Within HSE06 ΔSCF on r2SCAN+rVV10 geometries, an O atom (in C7H11HfO2; bonded to C and Hf; accepting an H bond from O) of the adsorbed product of the step O-Hf(MeCp)2(OMe)* + H2O → O-Hf(MeCp)(OH)(OMe)* + MeCpH (earlier: Hf(MeCp)2Me(OMe) binds at O-H and loses Me as CH4) on α-cristobalite SiO2(101) surface with 4.9 single silanol groups per nm² (adsorbed at a surface density of 0.61 × 10¹⁴ per cm²) (remark: its lab check passed, but had no case like this; the product may have lower forms) is found to have an O 1s core-level binding energy (CLBE, from the surface's pre-adsorption vacuum level, aligned to one measured peak) of 537.25 eV and an O 1s binding energy shift relative to the substrate peak of -0.70 eV.
The reaction benzotriazole → C6H4N3* + H* (by N-H scission, with the H going to the surface's N) on clean TiN(100) (1.16 nm² surface unit cell) was studied in optB88-vdW//r2SCAN+rVV10 (remark: not checked against measurements), where its reaction energy from the separated reactants to the adsorbed products equals -1.52 eV.
layered hexagonal (held flat) AlN with Ca on 8.33% of the cation sites and V on 4.17% of the cation sites (stress-free, one quasi-random Al42Ca4V2N48 cell) was studied in r2SCAN+rVV10 (remark: not checked against measurements), where its lattice parameter a equals 3.343 Å and its lattice parameter c equals 4.224 Å.
Within B2GP-PLYP-D3(BJ)//ωB97X-D3(BJ), the gas-phase dissociation BMe2(NH2) → BMe(NH2) + CH3 (remark: not checked against measurements) is found to have a BDE at 0 K of 4.34 eV.
the gas-phase reaction Ru(dmpd)2 + Si(OH)4 → Ru(OSi(OH)3)(dmpd) + Hdmpd (second reactant: a molecular model of a silanol, in a model with no Si-H; surface modeled: silica; Hdmpd: 2,4-dimethyl-1,3-pentadiene, dmpd: 2,4-dimethylpentadienyl) was studied in transition-state theory with Eckart tunneling on ωB97M-V//ωB97X-D3(BJ) (remark: not checked against measurements; part of the path wasn't followed, so the barrier may be higher), where its log10(k∞/k_coll) at 100 °C equals -14.4, its log10(k∞/k_coll) at 200 °C equals -12.7, its log10(k∞/k_coll) at 300 °C equals -11.6 and its log10(k∞/k_coll) at 400 °C equals -10.8.
Within r2SCAN+rVV10, a top Mg atom (originally bonded to 5 O) carrying 2 acnac (the surface has 2 H on its O atoms; acnac = 4-iminopent-2-en-2-olate) on clean MgO(100) (surface unit cell of 1.41 nm²) is found to have a Bader charge of the Mg atom of 1.74 e, a total ligand charge by Bader partitioning of -1.86 e, a displacement of the Mg atom away from the surface of 2.11 Å, a shortest Mg-surface bond distance, d_min of 1.96 Å and a number of remaining Mg–surface bonds of 1.
Within r2SCAN, the bcc Mo(110) / Rh2Si-terminated MnP-type RhSi(101) junction (listed from the bottom up, matched at 8:2 surface cells, strained by up to 2.7%, each crystal's close-packed rows turned from the last one's by 4°) (remark: an idealized interface) is found to have an interface interlayer spacing, Mo below, RhSi above of 2.31 Å, a shortest Mo-Si distance between the lower Mo and the upper RhSi of 2.71 Å and a shortest Mo-Rh distance between the lower Mo and the upper RhSi of 2.50 Å.
The reaction O-[C4H12NSi]* + Mo(NMe2)4 → O-Mo(NMe2)3* + [C4H12NSi]NMe2 (Mo(NMe2)4 = tetrakis(dimethylamido)molybdenum) at a full inhibitor layer of bis(dimethylamino)dimethylsilane (bound by SiMe2(NMe2)2 + H* → SiC4H12N* + C2H7N; 1.8 per nm²), less one molecule per cell, on amorphous Al2O3 with 7.2 OH per nm² (1.11 nm² cell) was studied in optB88-vdW//r2SCAN+rVV10 (remark: not checked against measurements; from a constrained structure, not a true saddle; one patch of a glass that a learned potential made; the slab has a lower form; the true top may be higher), where its transition-state energy relative to the separated reactants equals 1.07 eV.
An O atom (bonded to 2 Ga and 1 Zn at 1.83 to 1.94 Å) in a-InGaZnO4 (low density, 4.75 g/cc) (melt-quench model no. 7, without defects) was studied in LAK on r2SCAN geometries (remark: such values missed their lab check; a learned potential made the glass), where its ¹⁷O quadrupole coupling C_Q (eQV_zz/h) equals 5.32 MHz.
The band of the O-H stretch of OH bonded to Hf and Zr (one mode per cell) at the reacting site after the step O-H* + HfCl4 → O-HfCl3* + HCl on hydroxylated monoclinic ZrO2(-111), with 4.5 bridging OH per nm² (1.3 nm² cell) was studied in rev-vdW-DF2 (remark: the product may have lower forms), where its bond length averaged over the stretching bonds equals 0.973 Å.
A surface Ti atom (bonded to 8 Si, and to O of the adsorbate; level with the adsorbate-free surface's top heavy atom) beside intact adsorbed H2O2 on TiSi2(001) (Strukturbericht C54, clean surface) (adsorbed at a surface density of 0.64 × 10¹⁴ per cm²) was studied in r2SCAN ΔSCF on r2SCAN+rVV10 geometries (remark: its lab check passed, but had no case like this; the thin slab distorts; the surface is metastable, as it has a lower form; its calibration, in a metal, may not carry over; at best metastable, as a reacted form is lower), where its binding energy Eb of the titanium 2p3/2 level with respect to the Fermi energy after calibration to one experimental line equals 453.96 eV.
Within r2SCAN ΔSCF, an O atom (of a hydroxyl; neighbours Ga at 1.96 Å (which has 5 O), In at 2.37 Å (5 O), In at 2.40 Å (6 O); H at 0.976 Å; 0.98 Å from the defect) at interstitial H (charge +1; as a hydroxyl; nearest metals Ga at 2.4 Å, In at 2.6 Å, In at 2.7 Å, In at 3.0 Å and Ga at 3.3 Å) in a-In–Ga–Zn–O with cation ratio In:Ga:Zn = 2:2:1 (remark: a learned potential made the glass; includes a lasting rearrangement of the glass; without the cell's charged background, about 0.2 eV higher per unit of positive charge) is found to have an O 1s XPS binding energy shift vs. the mean over O atoms in the defect-free film of 1.81 eV.
the tetragonal (P42/nmc) phase of ZrO2 with cation-site Sc on 6.25% of cation sites and anion-site F on 3.12% of anion sites (stress-free, Zr30Sc2O62F2 SQS supercell, one configuration) was studied in r2SCAN+rVV10, where its volume per cation equals 33.59 Å^3.
Within optB88-vdW//rev-vdW-DF2, the reaction CH2C(N)CHO* + O* → CH2C(N)CO* + OH* on Cu(111) (remark: not checked against measurements) is found to have a reaction energy with each species adsorbed separately of 0.36 eV.
Y on La's site in hexagonal La2O3 (P-3m1) (net spin 1 μB at charge +1 and 0 μB at charge 0) was studied in HISS (remark: the host also self-traps holes; such values missed their lab check), where its vertical photoionization energy for hole emission from charge state +1 equals 2.11 eV.
Within r2SCAN, S on N's site next to interstitial N in wurtzite GaN (P63mc) (charge 0, Cs symmetry, local vibrational mode: the 4th highest of 4, shared by the defect's N and S, in a phonon gap) (remark: its lab check passed, but had no case like this) is found to have a harmonic vibrational frequency of 398 cm⁻¹, an ω_harm (³²S → ³⁴S at the defect S atom) of 397 cm⁻¹ and a ν̃_harm (¹⁴N → ¹⁵N at the defect's N) of 393 cm⁻¹.